SevenNet-l3i5 (machine-learned potential) predicts that Ge₂ZrSnO₆ (No. 123) (remark: without LO-TO splitting) has a highest zone-center phonon frequency of 864 cm⁻¹.